crystal	symmetry	theory	E_f [eV per atom]	experimental value
fluorite-type SrCl2	Fm-3m	PBEsol	-2.57	formation enthalpy = -828.4 kJ/mol (298 K)